At the DFT (PBE) level, Zr₂CN [#123] (+3% biaxial strain in the (100) plane, other dimensions held) shows a density of states within about 0.2 eV of the Fermi level of 0.271 states/eV per atom, a mean Fermi velocity of 7.708 10⁵ m/s, an energy relative to the unstrained cell of 38.84 meV/atom and a mean in-plane stress, positive in tension of 15.24 GPa.